Calculated properties

HSE06 on r2SCAN geometries predicts that an In atom (bonded to 5 O; 3.79 Å from the defect) at an O vacancy holding two H (charge 0; as one H on metal and a hydroxyl; the missing O was bonded to 3 In; nearest metals In at 2.0 Å, In at 2.1 Å, In at 2.3 Å, Zn at 3.0 Å and Zn at 3.2 Å) in non-crystalline InGaZnO4 (remark: such values missed their lab check, which had only other elements; a learned potential made the glass; it may ionize in a larger cell; includes a lasting rearrangement of the glass) has a ¹¹⁵In NMR quadrupolar coupling parameter C_Q of 400 MHz.